Computed values

NbW3 (Cmcm) / r2SCAN meta-GGA / volume 16.3 Å³ per atom
TaV2C2As2 (P-3m1) / DFT (PBEsol) / volume 12.7 Å³ per atom
NbIrPt6B (P4/mcc) / r2SCAN+rVV10 / volume 14.7 Å³ per atom
KSrSc6Au8Ge8 (P3) / r2SCAN meta-GGA / volume 20.1 Å³ per atom